α-cristobalite SiO2(101) with a surface chlorine density of 4.9 nm⁻², etch step (*O)2SiCl2 + HCl(g) → (*O)SiCl3 + *OH (HCl breaking the Si-O back bond; once the site has reacted with 1 HCl), supercell cross-section 1.63 nm² by HSE06-D3(BJ)//r2SCAN+rVV10 -> theoretical band gap of the thin slab before the reaction step, including surface states 7.38 eV, slab HOMO energy vs. vacuum before the reaction step -8.96 eV, slab LUMO energy vs. vacuum before the reaction step -1.57 eV, theoretical thin-slab band gap including surface states at the transition state 6.28 eV, theoretical thin-slab energy gap with the products still on the surface, taking surface states into account 7.17 eV
β-Si3N4(0001) with 6.0 NH2 and 6.0 NH per nm², reaction N-Zr(NMe2)3* + NH3 + NH3 → N-Zr(NH2)(NMe2)2* + HNMe2 + NH3 (co-reactant's ligand exchange; following N-H* + Zr(NMe2)4 → N-Zr(NMe2)3* + HNMe2; the grafted Zr is bonded to one NH and one NH2 of the surface), 1.50 nm² cell by HSE06-D3(BJ)//r2SCAN+rVV10 -> theoretical thin-slab band gap including surface states before the reaction 3.81 eV, slab HOMO energy vs. vacuum before reaction -4.87 eV, energy of the slab's lowest unoccupied state relative to the vacuum level before reaction -1.07 eV, theoretical band gap of the thin slab at the transition state (surface states included) 3.98 eV, theoretical E_LUMO − E_HOMO of the thin slab after the step (surface states counted, any volatile product removed) 4.06 eV, highest occupied level of the slab relative to the vacuum level after the reaction and removal of any gaseous product -4.91 eV